Computed values

magnesium tin nitride (MgSnN$_2$) [R$\bar{3}$m, No. 166] was studied in PBEsol, where its volume per atom equals 11.2 Å^3/atom.
Cu$_2$MoTi [P$\bar{6}$m2, No. 187] was studied in EAM (force field) (remark: doubtful: it relaxed to a cell whose proportions differ from the given one's by over 8%), where its G$_H$ equals 28.26 GPa, its modulus of elasticity (Hill average) equals 76.58 GPa, its elastic stiffness constant C$_{11}$ equals 123.0 GPa, its elastic stiffness constant C$_{12}$ equals 91.73 GPa, its elastic stiffness constant C$_{13}$ equals 49.07 GPa and its elastic stiffness constant C$_{33}$ equals 165.4 GPa.
CNbRuV [P$\bar{6}$m2, No. 187] was studied in r²SCAN, where its theoretical density equals 8.487 g/cm3, its mean nearest-neighbor separation equals 2.231 angstrom, its lattice parameter a equals 2.961 angstrom, its cell length c equals 13.24 angstrom and its average distance from the V site to its 3 nearest neighbors equals 2.020 angstrom.
Within PET-MAD-S 1.6+D3(BJ) (machine-learned potential), MgSe$_2$Zn [P3m1, No. 156] (ε$_{biax}$ = -1% in the (0001) plane) is found to have a mean phonon thermal conductivity κ$_{ph}$ at a temperature of 300 K of 16.16 W m⁻¹ K⁻¹, a lattice thermal conductivity perpendicular to the c axis at 300 K of 16.80 W m⁻¹ K⁻¹, a lattice thermal conductivity κ$_L$ along c at 300 K of 14.89 W m⁻¹ K⁻¹ and an average lattice thermal conductivity of the isotopically pure crystal at 300 K of 17.40 W m⁻¹ K⁻¹.
Within PBEsol, AlBP$_2$ [P3m1, No. 156] is found to have a bulk modulus of 108 GPa.
GaN$_2$Y [P$\bar{4}$m2, No. 115] was studied in PBEsol, where its bulk modulus equals 137 GPa.
Ba$_3$Li [Fm$\bar{3}$m, No. 225] was studied in PET-OMAD-S (machine-learned potential), where its enthalpy of formation equals 0.10 eV/atom.
Within r²SCAN, InN$_2$Sc [P3m1, No. 156] is found to have an average electron effective mass of 0.22 mₑ.
Measurements on LiF (Fm-3m) find a bulk modulus of 65 GPa. rock salt lithium fluoride was studied in LDA, where its bulk modulus equals 87 GPa.
L12 YPt3 [Pm-3m] was studied in PBE+SOC, where its theoretical band gap equals 0.00 eV.
BeSeTeZn [R3m, No. 160] was studied in LDA, where its theoretical direct gap E$_g$,dir equals 1.446 eV.
Measurements on NaCl (Fm-3m) at ambient pressure find a band gap of 9.1 eV. rock salt sodium chloride [Fm$\bar{3}$m, No. 225] (pressure: 2 GPa) was studied in GW (G₀W₀@PBE), where its theoretical band gap equals 8.39 eV.